{"formula": "Y₅SnTe₄", "sg": "I4/m, #87", "xc": "r2SCAN+rVV10", "bulk modulus B0 [GPa]": 65}
{"formula": "Pd8InB", "sg": "P-3m1", "xc": "GGA-PBEsol", "bulk modulus B0 [GPa]": 187}
{"formula": "BaTeSe", "sg": "Cc, #9", "xc": "r2SCAN+rVV10", "bulk modulus B0 [GPa]": 31}
{"formula": "LaGaTe₂", "sg": "R3̄m, #166", "xc": "r²SCAN", "bulk modulus B0 [GPa]": 30}
{"formula": "AgInSnSe₂S₂", "sg": "Imma, #74", "xc": "r²SCAN", "bulk modulus B0 [GPa]": 64}
{"formula": "Mn₄AlSn₂Sb₂", "sg": "P2/m, #10", "xc": "r²SCAN", "bulk modulus B0 [GPa]": 40}
{"formula": "RuPt₂", "sg": "P6₃/mmc, #194", "xc": "r2SCAN+rVV10", "bulk modulus B0 [GPa]": 301}
{"formula": "Sr₄As₂Se", "sg": "I4̄2d, #122", "xc": "r²SCAN", "bulk modulus B0 [GPa]": 39}
{"formula": "BaLu₂S₄", "sg": "Pnma, #62", "xc": "r²SCAN", "bulk modulus B0 [GPa]": 68}
{"formula": "NbMo₃Co₄Si₄", "sg": "P1, #1", "xc": "r²SCAN", "bulk modulus B0 [GPa]": 267}
{"formula": "CsPd₂Rh₂O₈", "sg": "P4₂/m, #84", "xc": "r²SCAN", "bulk modulus B0 [GPa]": 151}
{"formula": "τ1-Fe₃Al₃Si₂", "xc": "r²SCAN", "bulk modulus B0 [GPa]": 136}